Formula, Space group, System, Functional, Remark, Result
amorphous HfO2 surface with an OH density of 6.7 nm⁻², -, "reaction Hf(NEtMe)4 → HfC12H32N4(H)* (in which the surface's O-H bond parts, with what it took from the surface in brackets; Hf(NEtMe)4 = tetrakis(ethylmethylamido)hafnium) at a full inhibitor layer of aniline (bound by aniline + OH* → C6H6N* + H2O; 4.2 per nm²), supercell area of 1.19 nm²", ωB97M-V//r2SCAN+rVV10, "not checked against measurements; a surface atom is drawn up, over an unknown barrier; an unconfirmed saddle; one patch of a glass that a learned potential made", "energy of the transition state with respect to the separated reactants 1.22 eV; increase in TS energy caused by the inhibitor, relative to the uninhibited surface, each at its best site 2.87 eV"
monoclinic Ga2O3, -, "iron incorporated on the gallium sublattice complexed with hydrogen at an interstitial site, +1 charge state, 6-fold coordinated Ga site, Cs symmetry", HSE06 at r2SCAN's lattice, -, H–O bond length at the defect 1.051 Å; H···O distance from the defect H atom to the nearest acceptor it points toward 1.417 Å
CF adsorbed on bare W(110), -, "coverage 0.88 per nm², intact", r2SCAN+rVV10, -, "slab deformation energy 0.18 eV; adsorbate contribution to the deformation energy 0.13 eV; interaction energy (E_int) of the distorted fragments, adsorbate and surface -6.11 eV; E_ads,nl (nonlocal dispersion part of the adsorption energy) -0.18 eV; adsorption ΔZPE 0.08 eV; highest harmonic wavenumber of the adsorbate 1059 cm-1"
B4C, Cm, "chlorine incorporated on the carbon sublattice, Wyckoff 2a site, 4-fold coordinated by B, mean neighbour distance 1.56 Å", r2SCAN, -, minimum Cl–B interatomic distance in charge state 0 1.85 Å; magnitude of the Cl displacement from its lattice site for defect charge 0 0.24 Å; minimum Cl–B interatomic distance in charge state -2 1.85 Å; magnitude of the Cl displacement from its lattice site for defect charge -2 0.24 Å
Si-terminated IrSi(011) surface with one Si atom at 2.7 Å depth replaced by W, -, axes chosen so that b < a < c, rev-vdW-DF2, "this method missed its lab check on pure metals; a whole plane shifted sideways, so it may depend on the slab's size; reference state: a whole plane shifted sideways, so it may depend on the slab's size", segregation energy relative to the equivalent site 4.5 Å below the surface (negative if this site is favored) -0.18 eV
a-InZnO (In:Zn = 1:2), -, "O atom (bonded to 3 In and 1 Zn; 3.31 Å from the defect) at interstitial H (charge -1; as H on metal; nearest metals Zn at 1.7 Å, Zn at 1.7 Å, Zn at 1.8 Å, Zn at 2.8 Å and In at 3.2 Å)", LAK on r2SCAN geometries, such values missed their lab check; a learned potential made the glass; it may ionize in a larger cell; usually not the lowest form at this charge, electric quadrupole coupling constant C_Q of the O-17 nucleus 2.03 MHz
non-crystalline In–Ga–Zn oxide with [In]:[Ga]:[Zn] = 1:3:2, -, "O atom (bonded to 1 In, 1 Ga and 1 Zn; 3.40 Å from the defect) at an O vacancy holding one H (charge +1; as H on metal; the missing O was bonded to 2 In, 1 Ga and 1 Zn; nearest metals Ga at 1.7 Å, In at 2.1 Å, In at 2.6 Å, Zn at 2.6 Å and Ga at 3.7 Å)", HSE06 on r2SCAN geometries, such values missed their lab check; a learned potential made the glass, electric quadrupole coupling constant C_Q of the O-17 nucleus 5.14 MHz
"Na single atom + V_S(top) + V_S(bottom), nearest pair, in free-standing 1T-TiS2 monolayer", -, -, HSE06+rVV10 on r2SCAN+rVV10 geometries, the same calculation in r2SCAN+rVV10 missed its lab check; includes a lasting relaxation of the sheet; the empty opening is metastable, "E_bind at the most favourable binding site, free-atom reference, positive when bound 2.91 eV; penetration transition-state energy vs. free atom -0.99 eV; energy of the lowest-energy site referenced to the adatom on the pristine sheet -0.13 eV; energy change from an adatom on the pristine sheet to the transition state for crossing the sheet 1.79 eV"
SiO2, -, "struck O lattice atom, α-quartz type, PKA coordinated by 2 Si, 180-atom supercell, 0 K, recoil direction [-0.78 1 -0.22 -0.16], 89° from the direction to a bonded neighbor, impact parameter 0.8 Å with the O atom 3.5 Å ahead, PKA energy 13.1 eV, single trajectory", r2SCAN, not checked against measurements, stored defect energy after relaxation 7.59 eV
Si(111) with one H on each top Si atom, -, "etch step (*Si)SiH(OH)2 + HF(g) + H2O(g) → *SiH + H2O(g) + SiHF(OH)2(g) (HF breaking the last Si-Si back bond, with H2O as the proton's relay), cell area 1.15 nm²", transition-state theory on r2SCAN+rVV10, this method missed its lab check on barriers; a lower path may exist, "log10 k_ads→TS (s⁻¹) at 25 °C, adsorbed state as reactant -16.7; log10 k_ads→TS (s⁻¹) at 250 °C, adsorbed state as reactant -4.6; log10 k_ads→TS (s⁻¹) at 600 °C, adsorbed state as reactant 1.8"
gaseous Ga(SMe)3, -, name: tris(methanethiolato)gallium, ωB97X-D3(BJ), -, zero-point energy E_ZP 3.237 eV
gaseous TaOF2, -, name: difluorooxotantalum, binary-encounter-Bethe (BEB) theory on Hartree-Fock orbitals with an ωB97M-V threshold, not checked against measurements; Hartree-Fock's electronic state may differ from DFT's, maximum total ionisation cross section by electron impact 6.91 Å²; peak position of the electron-impact ionization cross section 104 eV
gas-phase dissociative electron attachment e⁻ + tBu-amd → CH3CNC(CH3)3⁻ + NtBu, -, "parent molecule: the neutral radical of the N,N'-di-tert-butylacetamidinato ligand", r2SCAN-D4//ωB97X-D3(BJ), not checked against measurements, "E_th (thermochemical, 0 K) 2.53 eV"
KRh2As2, I4/mmm, r2SCAN-relaxed structure, r2SCAN with spin–orbit coupling + Boltzmann transport with a constant mean free path, not checked against measurements, "transverse orbital magnetoresistance ratio averaged over three axes for field times mean free path of 100 T nm 0.95 %; transverse orbital magnetoresistance ratio averaged over three axes for field times mean free path of 1000 T nm 41 %; orbital magnetoresistance with field parallel to current (average of three axes, B times mean free path = 100 T nm) 0.21 %; orbital magnetoresistance with field parallel to current (average of three axes, B times mean free path = 1000 T nm) 9.0 %"
removal of one chlorine atom from an isolated TeHCl molecule to leave TeH, -, -, PBE0-D3(BJ)//ωB97X-D3(BJ), not checked against measurements, dissociation energy at 0 K 2.51 eV
second transition state in the aqueous cleavage of the Si-N bond of Si(OH)2-NH in the ring Si(OH)2NH(SiH2NH)2 (a cluster model of silicon nitride) by H3PO4, -, "3 further explicit waters, etchant at 1 mol/L, associative path; at this point: H transfer", ωB97M-V/SMD//B3LYP-D4, -, Wiberg bond index of the Si–N bond to the leaving group 0.38; charge of the central Si in Knizia's intrinsic atomic orbital scheme 1.82 e; leaving N atom charge (IAO) -0.94 e
"MFM capacitor at V = 0 (film: Pca21 Hf0.5Zr0.5O2 (001), both electrodes: W (110))", -, "8 cation planes thick, ordered alloy, bcc W strained to fit the film, abrupt single-domain model, polarization counted from cubic fluorite, with Ti in place of all the outermost cations at its top interface, polarized toward the top interface", PBEsol with a finer k-mesh on r2SCAN+rVV10 geometries, the same calculation in HSE06 missed its lab check, E_C − E_F at the interface that the polarisation points away from 1.45 eV; φ_Bn at the interface where P points from the film into the electrode 1.68 eV; hole Schottky barrier height with polarization pointing away from the interface 2.61 eV; Φ_p (P pointing toward the interface) 2.38 eV
gaseous InH2(AsH3), -, name: (arsine)dihydridoindium, ωB97M-V//ωB97X-D3(BJ), -, contribution of indium 5p atomic orbitals to the molecular orbital holding the excess electron in the relaxed anion 49 %; contribution of indium 5s atomic orbitals to the molecular orbital holding the excess electron in the relaxed anion 28 %; contribution of hydrogen 1s atomic orbitals to the molecular orbital holding the excess electron in the relaxed anion 20 %; root-mean-square orbital radius r_rms of the excess electron (relaxed anion) 2.1 Å
H_i point defect near the interface of a-Al2O3 on a-SiO2, -, "d = 0.3 Å from interface 2 into a-SiO2, bonding: 1 O (q = +1), 1 Al (q = -1)", HSE06, "one site in one model; the H stays a proton, with its electrons on the stack's own atoms; this method missed its lab check", "disproportionation energy U_eff for 2 D^q → D^(q+1) + D^(q−1), q = 0 -2.64 eV"
"(101) facet of anatase TiO2, fluorinated with 10.3 F per nm²", -, "reaction Ti(acac)2* + 2 F* → Ti vacancy + TiF2(acac)2(g) at a top Ti atom (originally bonded to 4 O and 2 F), cell area 1.16 nm²", rev-vdW-DF2//r2SCAN+rVV10, not checked against measurements; crowded by its periodic images, desorption energy (E_des) of the etch product 2.74 eV
dissociation of adsorbed SiF2I into SiF2* and I* on Si-terminated TaSi2(10-12), -, -, harmonic transition-state theory on optB88-vdW//rev-vdW-DF2, the same calculation in rev-vdW-DF2 missed its lab check on barriers, log10 of the rate constant of the forward reaction in s⁻¹ at 200 °C 11.1; log10 of the rate constant of the forward reaction in s⁻¹ at 300 °C 11.4; log10 of the rate constant of the forward reaction in s⁻¹ at 400 °C 11.6
the reaction Ir(CH2CHCH2)(CH2CHCH)* → Ir(CH2CHCH2)* + CH2CHCH* on Ir(111), -, -, r2SCAN+rVV10//rev-vdW-DF2, the same calculation in rev-vdW-DF2 missed its lab check, activation barrier relative to the adsorbed reactant 0.56 eV
hydrogenated amorphous silicon carbon nitride (SiCN:H) with 21 at.% H (model composition Si46N32C26H28), -, "one triplet O2 molecule, one cell's bottleneck, 11 Si/7 C/4 N ring, center 1.83 Å from nearest pristine-glass atom, min. contact 1.95 Å (O–H)", transition-state theory on r2SCAN+rVV10, "not checked against measurements; the glass is a bond-switching model; the search can miss sites where the gas takes an electron or reacts; for the intact gas, which may also react with the glass; uncertain by an order of magnitude or more; a real film may be far more permeable", decimal logarithm of the permeability P (mol m⁻¹ s⁻¹ Pa⁻¹) of that simulation cell in the dilute-gas limit at 25 °C -21.5; decimal logarithm of the permeability P (mol m⁻¹ s⁻¹ Pa⁻¹) of that simulation cell in the dilute-gas limit at 200 °C -19.0; decimal logarithm of the permeability P (mol m⁻¹ s⁻¹ Pa⁻¹) of that simulation cell in the dilute-gas limit at 400 °C -17.7
β-Ga2O3 (C2/m) with Hf on 8.33% of the Ga sites (3.2×10²¹ cm⁻³), -, "periodic array of neutral dopants, site beside 6 O, at the undoped r2SCAN lattice, no spin-orbit coupling", r2SCAN, the same calculation in HSE06 missed its lab check, "Burstein–Moss shift ΔE_BM (undoped host, rigid bands, same electron concentration) 1.910 eV; m*_e,opt of the undoped host in the RBA at matched carrier density 0.593 m_0; ħω_p (unscreened, undoped host in the RBA, equal electron density) 2.72 eV"